MgCdSn₂O₆ [#8] was studied in HSE06+D3(BJ), where its calculated maximum gap around the Fermi energy equals 2.687 eV and its calculated highest occupied to lowest unoccupied eigenvalue gap equals 2.687 eV.
The (11-20) surface of R8 Ge [R-3] (11.1 Å film, hydrogen-capped) was studied in DFT-PBEsol, where its calculated direct band gap equals 0.365 eV.
A neutral Be-site vacancy (V_Be) (10-fold site) in Be₁₂Ti [#12] (26-atom simulation cell) was studied in DFT-PBE, where its density of states within about 0.4 eV of the Fermi energy equals 0.222 states/eV per atom.
Ru₂GaP [#4] was studied in DFT-PBE, where its minimum interatomic distance equals 2.311 Å.